BaMgAu2 in R-3m by MACE-MPA-0 (machine-learned potential) => lowest zone-center optical phonon frequency (negative if imaginary) 59.48 cm-1
In3Al2P5 in #12 by r²SCAN => average DOS within approximately ±0.4 eV of the Fermi level 0.392 states/eV per atom
Ni5InSe in #123, bromine dopant on a selenium site (Br(Se)), 1 in every 4 substituted by PBEsol => average DOS within approximately ±0.4 eV of the Fermi level 0.667 states/eV per atom
BaPdP in #187, (11-20)-oriented surface, film thickness 8.3 Å by PBEsol => surface energy per unit area 0.93 J/m2
RhSnTe in #14, (110)-oriented surface, film thickness 8.8 Å by HSE06 (remark: doubtful: it includes the strain energy of another functional's geometry) => surface energy per unit area 1.12 J/m2
K3WS4 in #217, (001)-oriented surface, film thickness 7.6 Å by PBEsol (remark: doubtful) => average DOS within approximately ±0.2 eV of the Fermi level 0.673 states/eV per atom
Pd2Au7CuSn6 in Pm by r²SCAN (remark: doubtful: the cells may differ in a second way, such as a distortion that only some of them made, so their differences needn't come from the stated change) => a-axis length 7.890 Å, lattice constant b 4.356 Å, length of lattice vector c 9.658 Å
MgYNiCu in F-43m, (110) surface, 11.4 Å film by r²SCAN => electron work function 3.23 eV
YCo5 in P6/mmm, Cu substituting for Co (6-fold site), 10% Cu by PBEsol => a-axis length 4.832 Å, length of lattice vector c 3.911 Å, doped-site bond distance d_avg, averaged over the 6 nearest neighbours 2.417 Å, relative change in volume per atom 0.549 %
Pd13In3 in Amm2, neutral Pd vacancy (site 4 of 7), 32-atom cell by r²SCAN => average DOS within approximately ±0.4 eV of the Fermi level 0.749 states/eV per atom
TiVInC in #186 by r²SCAN+rVV10 => formation energy per atom -0.65 eV/atom
CaWO4 in I41/a by r²SCAN => a-axis length 5.258 Å, length of lattice vector c 11.36 Å [measured: a = 5.24, c = 11.35 Å (scheelite, powder, XRD)]
Sc2Pt9Zn in #123, neutral platinum monovacancy (V(Pt)) (site 1 of 4), simulation box of 24 atoms by HISS => average DOS within approximately ±0.4 eV of the Fermi level 0.532 states/eV per atom
Pt4Cu2Al9 in #156, neutral aluminum monovacancy (V(Al)) (site 8 of 9), 45-atom cell, μi = μi(pure element) by r²SCAN+D3(BJ)-ATM+SOC (remark: doubtful: it includes the strain energy of another functional's geometry) => formation energy 2.23 eV
La2AlSi in #11, (100)-oriented surface, film thickness 5.8 Å by OFR2 => average DOS within approximately ±0.2 eV of the Fermi level 1.392 states/eV per atom
Ni4Pd3Al in #69 by PBEsol => mean atomic volume 12.3 A^3/atom